Calculated properties

compound, symmetry, system, functional, theoretical VBM–CBM gap [eV]
AlB3N4, Pmm2, at 2 GPa, GFN1-xTB (tight binding), 0.5